* OH-terminated amorphous SiO2 (4.1 OH nm⁻²), C atom (in C7H6O; bonded to H and 2 C; one of 5 alike) of reacted benzaldehyde (inserted into a surface Si-O bond), coverage 0.69 per nm²: PBEsol ΔSCF on r2SCAN+rVV10 geometries (remark: not checked against measurements; one small patch, and a learned potential made the glass; the surface is metastable, as it has a lower form; other products may be lower) core-level C 1s binding-energy shift (relative to C bonded to H and 2 C in gaseous benzaldehyde, 1.39 and 1.39 Å from its heavy neighbours) -0.65 eV